According to r2SCAN, a Zn atom (bonded to 4 O; 3.01 Å from the defect) at interstitial H (charge -1; as H on metal; nearest metals Zn at 1.6 Å, Zn at 1.7 Å, Ga at 2.3 Å, Zn at 2.9 Å and Zn at 3.0 Å) in amorphous In-Ga-Zn-O (In:Ga:Zn = 1:3:6) (remark: not checked against measurements; a learned potential made the glass; usually not the lowest form at this charge; without the cell's charged background, about 0.2 eV higher per unit of positive charge; with the core hole its sign may differ) has an initial-state Zn 1s binding-energy shift (relative to its element's mean in the defect-free film) of -0.29 eV and an initial-state Zn 1s binding-energy shift (relative to the same atom without the defect) of -0.04 eV.
At the r2SCAN level, a Zn atom (bonded to 4 O; 2.01 Å from the defect) at an O vacancy (charge +2; the missing O was bonded to 1 In, 1 Ga and 1 Zn; nearest metals In at 1.9 Å, Zn at 2.0 Å, Ga at 2.5 Å, Ga at 3.1 Å and Ga at 3.3 Å) in a-InGaZnO4 obtained at a quenching rate of 270 K ps⁻¹ (remark: not checked against measurements; a learned potential made the glass; without the cell's charged background, about 0.2 eV higher per unit of positive charge; with the core hole its sign may differ) shows an initial-state Zn 1s binding-energy shift (relative to its element's mean in the defect-free film) of 0.45 eV and an initial-state Zn 1s binding-energy shift (relative to the same atom without the defect) of 0.69 eV.